Simulation summary

Calculations on H_i× in Ca2Ir4ZnGa3 in P-4m2, #115 (40-atom simulation cell) with r²SCAN yield a maximum displacement of a host atom from its unrelaxed position of 0.379 Å.

With r²SCAN, we obtain for Te_i× in ordered Cd0.2Zn0.8Te in Cm, #8 (30-atom simulation cell) a maximum displacement of a host atom from its unrelaxed position of 1.293 Å.